DFT results

PW91 gives ordered Mg0.5Zn0.5 (Pmma, No. 51) (remark: doubtful: it includes the strain energy of another functional's geometry) a ΔE_mix vs. P63/mmc Mg and P63/mmc Zn of -95.89 meV atom⁻¹.